Calculated properties

With r²SCAN, we obtain for a freestanding 1.14-nm-thick (110)-oriented thin film of cubic Cu [Fm-3m, no. 225] (slab of 9 atomic layers, ordered H adlayer (5.5 atoms/nm²) on the top surface) (remark: not checked against measurements) an E_ads per H atom (vs. ½ H2, negative = exothermic, ZPE excluded) of -0.18 eV.